Calculated properties

We ran r2SCAN + Landauer transport on intergranular Ni in bcc Mo (Σ19 (116)[1-10] symmetric tilt boundary) (substituting for Mo, 1.63 solute atoms per nm²) (remark: this method missed its lab check on pure metals' clean boundaries; may not be converged) and found that its specific resistance added to the clean boundary's is -0.086 fΩ m², its specific resistance is 0.765 fΩ m², its mean electron reflection probability is 48.6 % and its Landauer conductance per area is 0.6348 ×10¹⁵ S/m².
When the ruthenium-containing Σ = 3 (112)[1-10] symmetrical tilt boundary in face-centred cubic Cu (substituting for Cu, 6.39 solute atoms per nm²) is calculated with r2SCAN + Landauer transport (remark: this method missed its lab check on pure metals' clean boundaries; may not be converged), the specific resistance added to the clean boundary's is 0.383 fΩ m², the specific resistance is 0.488 fΩ m², the mean electron reflection probability is 35.5 % and the Landauer conductance per area is 0.7278 ×10¹⁵ S/m².
When N solute at the (10-13)[1-210] STGB in hcp Ru (interstitial, 4.5 solute atoms per nm²) is calculated with LAK + Landauer transport (remark: the same calculation in r2SCAN missed its lab check on pure metals' clean boundaries; may not be converged), the specific resistance added to the clean boundary's is 0.139 fΩ m², the specific resistance is 0.458 fΩ m², the mean electron reflection probability is 44.8 % and the Landauer conductance per area is 0.9771 ×10¹⁵ S/m².